HSE06 gives Al on Si's site with added H near the interface of nitrided SiO2 on the polar faces of 4H-SiC (0.5 Å into 4H-SiC from interface 1, Si face (0001) of 4H-SiC against nitrided SiO₂) (remark: one site in one model; its depth differs with its charge; this method missed its lab check) a Fermi level above the 4H-SiC VBM at which charge states 0 and -2 have equal formation energy of 2.29 eV.